First-principles data

rhombohedral PtAlO2 in R-3m
functional: r²SCAN
line resistivity at 8 nm linewidth and 300 K (square cross-section, r2SCAN): 9.7 μΩ cm